{"compound": "tetragonal WTiO4(100) surface", "space_group": "I-4m2", "system": "3.9 Å film", "method": "DFT (r2SCAN)", "work function [eV]": 4.10}